With HSE06, we obtain for an O vacancy with added NH near the interface of HfO2 on Si(001) (0.3 Å into the amorphous HfO2 from interface 1, the upper (001) face of Si against HfO2) (remark: one site in one model; the passivant doesn't stay bonded at the defect; its rebonding leaves an atom further out short of a bond; this method missed its lab check) an isotropic 29Si hyperfine splitting constant of the atom bearing the most spin density, in the -1 charge state of -263.4 MHz.